According to r2SCAN, TaLaSi3 in #194 (remark: −2.91 eV on another face) has an adsorption energy of S by r2SCAN of -1.90 eV.